DFT results

Compound; Symmetry; Theory; Remark; Magnetization M [μB/atom]
InSbSe; R-3m, No. 166; optB86b-vdW; -; 0.00
K2NdBr5; Pnma, No. 62; r²SCAN+rVV10; 4f moments left out; 0.00
Au2CdSn; Pm; DFT (r2SCAN); -; 0.00
LaMo6Se4S4; P1, No. 1; r²SCAN+rVV10; -; 0.00
Ti6MnRu5; Immm, No. 71; DFT (r2SCAN); -; 0.00
Sc2Hf4SnSb; Amm2; DFT (r2SCAN); the magnetic order is undecided; 0.07
HfNF; P21/c; hybrid DFT (HSE06); -; 0.00
AgCu15Ga16Te16S16; P1, No. 1; r²SCANh; -; 0.00